Computed values

monoclinic HfO$_{2}$(010) film contacted on both sides by W(110), W atom (bonded to 1 O at 2.31 Å and 8 W at 2.67 to 3.33 Å; 2.7 Å from the defect's centre; 0.3 Å outside the electrode's outer plane) at Si on Hf's site (2.8 Å into the monoclinic HfO2(010) from the electrode's outer plane) in a stack by PBEsol ΔSCF on r2SCAN geometries (remark: atoms' shifts narrowly missed their lab check; one small model of the interface; includes a wider rearrangement of the stack; atoms move off their sites) -> core-level W 4f binding-energy shift (relative to the same atom without the defect) 0.23 eV, initial-state part of the W 4f shift (relative to the same atom without the defect) 0.34 eV, final-state (screening) part of the W 4f shift (relative to the same atom without the defect) -0.11 eV
cubic La2O3 in Ia-3, Ta on La's site, on the 24d site with 6 O neighbours at a mean 2.45 Å, with the pure elements as reservoirs by HSE06 (remark: a lower state may be missing; a hybrid suits this metal reservoir poorly; not checked against measurements) -> formation energy with Fermi level in mid gap 0.40 eV, most stable charge with Fermi level in mid gap 2 e, formation energy with Fermi level at valence band top (charge +2) -4.54 eV
α-Al$_{2}$O$_{3}$ in R$\bar{3}$c, substitutional chlorine impurity at the oxygen site complexed with a substitutional silicon impurity at the aluminum site, charge -1, spin 1/2, about C1 symmetry, nucleus: Si with 3 O at 1.84 to 2.03 Å, part of the defect and with the most spin by PBEsol on HSE06 geometries (remark: the isotropic part lacks core polarization) -> isotropic ²⁹Si hyperfine coupling a -747 MHz, axial ²⁹Si hyperfine coupling b (A∥ = a + 2b) -75.4 MHz
single oxygen vacancy with 2 extra H near the amorphous HfO$_{2}$/amorphous SiO$_{2}$ heterointerface (model 2), within non-crystalline HfO$_{2}$, 1.0 Å from interface no. 1 by r2SCAN (remark: one site in one model; shallow levels aren't counted; the passivant doesn't stay bonded at the defect; a nearby site is lower; a lower state of another sort isn't counted) -> stable charge with the Fermi level at the VBM of amorphous HfO2 4 e, stable charge with the Fermi level at the CBM of amorphous HfO2 0.00 e
in-plane diffusion of the O vacancy within the (100) twin boundary in monoclinic HfO$_{2}$, charge state of the defect: 0 by DD-PBE0 (remark: the same calculation in r2SCAN missed its lab check) -> migration barrier (along [010]) 2.76 eV
formation of SiI$_{3}$* and iPr-amd* from SiI$_{3}$N(C(CH$_{3}$)(NCH(CH$_{3}$)$_{2}$))(CH(CH$_{3}$)$_{2}$)* on the CoSi$_{2}$(110) surface terminated by Co and Si atoms, iPr-amd: N,N'-diisopropylacetamidinate by harmonic transition-state theory on RPBE//rev-vdW-DF2 (remark: a lower, chelated state may have been missed; the reactant is unbound in this method, so this means little) -> log10 of the forward rate constant in s⁻¹ (200 °C) -2.1, log10 of the forward rate constant in s⁻¹ (300 °C) 0.5, log10 of the forward rate constant in s⁻¹ (400 °C) 2.3
adsorption system of CH$_{4}$ on hydroxylated ZrO$_{2}$(001) (monoclinic phase), 7.5 bridging OH nm^-2, coverage 0.93 × 10¹⁴ cm⁻², molecular state by ωB97M-V//r2SCAN+rVV10 (remark: not checked against measurements) -> adsorption energy (negative if bound) -0.24 eV
4H-SiC in P6$_{3}$mc, substitutional boron impurity at the silicon site complexed with a substitutional vanadium impurity at the silicon site, 4H, Q = -1, total spin S = 1/2, one h and one k Si site, approximate C1 site symmetry by r2SCAN on HSE06 geometries -> net spin on all the B atoms 0.02 electrons, net spin on all the C atoms -0.06 electrons, net spin on all the Si atoms 0.07 electrons, net spin on all the V atoms 0.98 electrons
wurtzite AlN in P63mc, O on N's site next to Ti on Al's site, charge 0, spin 1, about Cs symmetry, nucleus: Ti with 3 N at 2.06 to 2.14 Å and 1 O at 2.16 Å, part of the defect and with the most spin by HSE06 (remark: transition-metal guests' couplings missed their lab check; much of the isotropic part may be the PAW potential's error; the orbital term is left out, and may be large) -> isotropic ⁴⁷Ti hyperfine coupling a 33.5 MHz
Al(CH$_{3}$)$_{2}$* → Al(CH$_{3}$)* + CH$_{3}$* on Al-terminated Ni$_{2}$Al$_{3}$(10$\bar{1}$1) by RPBE//rev-vdW-DF2 -> activation barrier from the adsorbed reactant 0.00 eV
5-atom zinc cluster supported on monolayer SnS$_{2}$ in the 1T phase, most stable 3D or vertical isomer by r2SCAN+rVV10 -> shortest Zn-Zn distance within the cluster 2.42 Å, shortest distance to a surface S atom 2.33 Å, net Bader charge on the cluster 2.01 e, net Hirshfeld spin moment on the cluster 0.0 μB, adhesion energy against the free cluster frozen in this shape (positive if bound) 3.28 eV
a Ga vacancy with added 2 H near the interface of pseudomorphic Al0.25Ga0.75N on GaN(0001), 4.2 Å into the Al0.25Ga0.75N from interface 1, the Ga face, (0001), of GaN against Al0.25Ga0.75N by r2SCAN (remark: one site in one model; the defect moves or rebonds away from this site; a broken-symmetry spin state; not checked against measurements) -> binding energy (positive if bound) relative to 2 separate atoms of interstitial H 5.0 Å into the Al0.25Ga0.75N (Fermi level at the VBM of GaN) 4.41 eV